Calculations on Mg2VPt3Sb3 (Cc) with r²SCAN yield an electrons per atom (filled shells, V 3d) of 3.8, a band centre from the valence band top (filled shells, V 3d) of -2.05 eV, an electrons per atom (filled shells, Pt 5d) of 9.1, a band centre from the valence band top (filled shells, Pt 5d) of -4.21 eV, an electrons per atom (filled shells, Sb 5s) of 1.7 and a band centre from the valence band top (filled shells, Sb 5s) of -10.22 eV.
Calculations on Ir5Mn (No. 38) with r²SCAN yield a shear modulus of 141 GPa, a Young's modulus of 368 GPa, a Poisson ratio of 0.30, a density of 20 g/cm³, a hydrostatic bulk modulus of 314 GPa and a universal anisotropy index of 0.48.